Simulation summary

## Al$_{2}$AsSb (Pmn2$_{1}$)
PET-OMAD-S+D3(BJ) (machine-learned potential) results
shear modulus (Hill average): 31.63 GPa
Young's modulus (Hill average): 81.17 GPa
Poisson's ratio (Hill average): 0.283
Vickers hardness (empirical estimate): 4.776 GPa
longitudinal speed of sound in a polycrystal: 5.014 km/s
transverse speed of sound in a polycrystal: 2.758 km/s

## Mo$_{2}$WSi$_{6}$ (C222)
PET-MAD-S 1.6 (machine-learned potential) results
shear modulus (Hill average): 139.3 GPa
Young's modulus (Hill average): 334.6 GPa
Poisson's ratio (Hill average): 0.202

## Ni$_{2}$FeBi$_{3}$S$_{8}$ (R$\bar{3}$m)
PET-OMat-S (machine-learned potential) results
shear modulus (Hill average): 27.39 GPa
Young's modulus (Hill average): 70.84 GPa
elastic constant C11: 89.32 GPa
elastic constant C12: 37.88 GPa
elastic constant C13: 38.92 GPa
elastic constant C33: 105.1 GPa

## rocksalt YP
PET-OMat-S (machine-learned potential) results
shear modulus (Hill average): 55.78 GPa
Young's modulus (Hill average): 136.3 GPa
elastic constant C11: 191.1 GPa
elastic constant C12: 26.94 GPa
elastic constant C44: 42.88 GPa
Poisson's ratio (Hill average): 0.222

## HgCdSSe (P3m1)
PET-MAD-S 1.6 (machine-learned potential) results
shear modulus (Hill average): 14.63 GPa
Young's modulus (Hill average): 40.14 GPa
elastic constant C11: 73.08 GPa
elastic constant C12: 44.81 GPa
elastic constant C13: 37.70 GPa
elastic constant C33: 83.29 GPa

## NbTi$_{4}$N$_{5}$ (R$\bar{3}$m)
SevenNet-0 (machine-learned potential) results
shear modulus (Hill average): 118.8 GPa
Young's modulus (Hill average): 311.7 GPa
elastic constant C11: 435.5 GPa
elastic constant C12: 178.3 GPa
elastic constant C13: 225.0 GPa
elastic constant C33: 363.7 GPa

## SrCaTi2O6 (Fm-3m)
DFT (r2SCAN) results
shear modulus (Hill average): 119.7 GPa
Young's modulus (Hill average): 297.4 GPa
Poisson's ratio (Hill average): 0.242
longitudinal speed of sound in a polycrystal: 8.803 km/s
transverse speed of sound in a polycrystal: 5.136 km/s
elastic Debye temperature: 747.4 K

## Hf$_{3}$Ta$_{3}$Sb$_{2}$ (Pmm2)
SevenNet-l3i5 (machine-learned potential) results
shear modulus (Hill average): 50.86 GPa
Young's modulus (Hill average): 137.1 GPa
highest zone-centre vibration of the computed cell: 178.0 cm⁻¹

## PdPtGeSi (Pmn2$_{1}$)
MACE-MPA-0 (machine-learned potential) results
shear modulus (Hill average): 50.39 GPa
Young's modulus (Hill average): 135.3 GPa

## PbAs2O6 (P-31m)
DFT (r2SCAN) results
shear modulus (Hill average): 62.66 GPa
Young's modulus (Hill average): 162.2 GPa
elastic constant C11: 291.9 GPa
elastic constant C12: 117.8 GPa
elastic constant C13: 69.00 GPa
elastic constant C33: 159.4 GPa

## VTiSi$_{4}$ (P2$_{1}$/m)
PET-OMat-S (machine-learned potential) results
shear modulus (Hill average): 85.34 GPa
Young's modulus (Hill average): 213.0 GPa
Poisson's ratio (Hill average): 0.248

## Sn$_{2}$CuAu (P$\bar{3}$m1)
DFT (PBEsol) results
shear modulus (Hill average): 32.03 GPa
Young's modulus (Hill average): 86.19 GPa
elastic constant C11: 123.0 GPa
elastic constant C12: 82.91 GPa
elastic constant C13: 63.58 GPa
elastic constant C33: 173.2 GPa

## TiNb2Co9 (Cmmm)
PET-OMat-S (machine-learned potential) results
shear modulus (Hill average): 106.5 GPa
Young's modulus (Hill average): 271.8 GPa
highest zone-centre vibration of the computed cell: 262.0 cm⁻¹

## Ge$_{2}$N$_{2}$O (Cmc2$_{1}$)
DFT (r2SCAN) results
shear modulus (Hill average): 65.77 GPa
Young's modulus (Hill average): 157.0 GPa
Poisson's ratio (Hill average): 0.193
longitudinal speed of sound in a polycrystal: 6.163 km/s
transverse speed of sound in a polycrystal: 3.800 km/s
elastic Debye temperature: 520.3 K

## Sc2InGaO6 (R3)
SevenNet-l3i5 (machine-learned potential) results
shear modulus (Hill average): 69.23 GPa
Young's modulus (Hill average): 182.6 GPa
highest zone-centre vibration of the computed cell: 616.1 cm⁻¹
energy of mixing from ScInO3 and ScGaO3 in the R32 structure: -0.054 meV/atom
Poisson's ratio (Hill average): 0.319
longitudinal speed of sound in a polycrystal: 7.058 km/s

## SnZrSr$_{2}$O$_{6}$ (Fm$\bar{3}$m)
DFT (PBE) results
shear modulus (Hill average): 87.42 GPa
Young's modulus (Hill average): 218.1 GPa
elastic constant C11: 287.2 GPa
elastic constant C12: 72.41 GPa
elastic constant C44: 76.16 GPa
Poisson's ratio (Hill average): 0.248

## AlAs
DFT (PBEsol) results
shear modulus (Hill average): 39.37 GPa
Young's modulus (Hill average): 99.97 GPa
elastic constant C11: 107.7 GPa
elastic constant C12: 54.55 GPa
elastic constant C44: 51.25 GPa
Poisson's ratio (Hill average): 0.270
measured: shear modulus 44 GPa, Young's modulus 116 GPa, C11 119.9 GPa (zincblende), C12 57.2 GPa (zinc blende, 300 K), C44 57.2 GPa (zinc blende, 300 K), Poisson's ratio 0.3 (zincblende)

## TaZrBa$_{2}$O$_{6}$ (Fm$\bar{3}$m)
MACE-MPA-0 (machine-learned potential) results
shear modulus (Hill average): 75.04 GPa
Young's modulus (Hill average): 192.4 GPa
highest zone-centre vibration of the computed cell: 637.5 cm⁻¹
Poisson's ratio (Hill average): 0.282
longitudinal speed of sound in a polycrystal: 5.850 km/s
transverse speed of sound in a polycrystal: 3.222 km/s

## Hf5CN4 (I4/m)
MACE-MPA-0 (machine-learned potential) results
shear modulus (Hill average): 163.2 GPa
Young's modulus (Hill average): 412.8 GPa
elastic constant C11: 523.6 GPa
elastic constant C12: 175.1 GPa
elastic constant C13: 167.7 GPa
elastic constant C33: 564.9 GPa

## AlGaAs2 (Cm)
PET-MAD-S 1.6 (machine-learned potential) results
shear modulus (Hill average): 39.73 GPa
Young's modulus (Hill average): 99.62 GPa
energy of mixing from GaAs and AlAs in the P63mc structure: 2.966 meV/atom

## HfZn$_{2}$O$_{4}$ (Fd$\bar{3}$m)
MACE-MPA-0 (machine-learned potential) results
shear modulus (Hill average): 45.55 GPa
Young's modulus (Hill average): 123.3 GPa
elastic constant C11: 181.1 GPa
elastic constant C12: 120.5 GPa
elastic constant C44: 59.90 GPa
highest zone-centre vibration of the computed cell: 703.5 cm⁻¹

## AlGaInP$_{3}$ (Imm2)
PET-MAD-S 1.6 (machine-learned potential) results
shear modulus (Hill average): 41.43 GPa
Young's modulus (Hill average): 104.8 GPa

## NiCo$_{5}$Pt$_{8}$Fe$_{2}$ (I$\bar{4}$2m)
EAM (force field) results
shear modulus (Hill average): 63.00 GPa
Young's modulus (Hill average): 172.6 GPa
highest zone-centre vibration of the computed cell: 259.7 cm⁻¹
energy of mixing from FePt4Ni3 and FePt4Co3 in the P-4m2 structure: -0.351 meV/atom
Poisson's ratio (Hill average): 0.370
longitudinal speed of sound in a polycrystal: 4.312 km/s

## PtPdTe$_{2}$ (R3m)
PET-OMAD-S (machine-learned potential) results
shear modulus (Hill average): 14.04 GPa
Young's modulus (Hill average): 39.59 GPa
elastic constant C11: 103.7 GPa
elastic constant C12: 86.48 GPa
elastic constant C13: 56.08 GPa
elastic constant C33: 77.99 GPa

## Al$_{4}$Mg (P$\bar{1}$)
PET-OMAD-S (machine-learned potential) results
remark: doubtful
shear modulus (Hill average): 32.43 GPa
Young's modulus (Hill average): 84.47 GPa
Poisson's ratio (Hill average): 0.302
longitudinal speed of sound in a polycrystal: 6.708 km/s
transverse speed of sound in a polycrystal: 3.570 km/s
elastic Debye temperature: 459.5 K

## InHf$_{2}$N$_{3}$ (Immm)
PET-OMat-S (machine-learned potential) results
shear modulus (Hill average): 91.80 GPa
Young's modulus (Hill average): 234.6 GPa
highest zone-centre vibration of the computed cell: 474.4 cm⁻¹
energy of mixing from HfN and InN in the Fm-3m structure: 187.1 meV/atom
Poisson's ratio (Hill average): 0.278
longitudinal speed of sound in a polycrystal: 5.063 km/s

## Sn$_{3}$Ge$_{3}$P$_{7}$N (P$\bar{6}$)
MACE-MPA-0 (machine-learned potential) results
shear modulus (Hill average): 10.99 GPa
Young's modulus (Hill average): 29.27 GPa
elastic constant C11: 44.89 GPa
elastic constant C12: 18.12 GPa
elastic constant C13: 15.95 GPa
elastic constant C33: 76.00 GPa

## Zn$_{2}$HgCdS$_{4}$ (Cm)
Stillinger-Weber (force field) results
shear modulus (Hill average): 32.73 GPa
Young's modulus (Hill average): 86.75 GPa
Poisson's ratio (Hill average): 0.326
longitudinal speed of sound in a polycrystal: 4.868 km/s
transverse speed of sound in a polycrystal: 2.476 km/s
elastic Debye temperature: 293.8 K

## rocksalt LuN
PET-MAD-S 1.6 (machine-learned potential) results
shear modulus (Hill average): 151.3 GPa
Young's modulus (Hill average): 348.4 GPa
elastic constant C11: 378.2 GPa
elastic constant C12: 60.63 GPa
elastic constant C44: 146.5 GPa
Poisson's ratio (Hill average): 0.151

## Sn$_{3}$La$_{4}$ (I$\bar{4}$3d)
MACE-MPA-0 (machine-learned potential) results
shear modulus (Hill average): 23.58 GPa
Young's modulus (Hill average): 58.46 GPa
elastic constant C11: 82.29 GPa
elastic constant C12: 15.04 GPa
elastic constant C44: 18.53 GPa
highest zone-centre vibration of the computed cell: 110.1 cm⁻¹

## Al$_{2}$AgCuS$_{4}$ (I$\bar{4}$)
PET-OMat-S (machine-learned potential) results
shear modulus (Hill average): 26.09 GPa
Young's modulus (Hill average): 69.91 GPa
highest zone-centre vibration of the computed cell: 433.1 cm⁻¹
Poisson's ratio (Hill average): 0.340
longitudinal speed of sound in a polycrystal: 5.426 km/s
transverse speed of sound in a polycrystal: 2.673 km/s

## ZnCdSSe (Pmm2)
PET-OMat-S (machine-learned potential) results
shear modulus (Hill average): 22.51 GPa
Young's modulus (Hill average): 59.34 GPa
Poisson's ratio (Hill average): 0.318
longitudinal speed of sound in a polycrystal: 4.177 km/s
transverse speed of sound in a polycrystal: 2.156 km/s
elastic Debye temperature: 246.6 K